Computed values

HfZrO4 (Pc), La on Hf's site, polar orthorhombic phase, Hf and Zr in alternate (001) planes, charge +1, spin 1, about C1 symmetry, nucleus: Zr with 7 O at 2.03 to 2.28 Å, 8.3 Å from the atom with the most spin by r2SCAN on HSE06 geometries (remark: a lower, rearranged state exists; the defect's images may have set the spin's place) => ⁹¹Zr quadrupole coupling constant CQ 23.1 MHz, net spin within the atom's Voronoi cell 0.007 electrons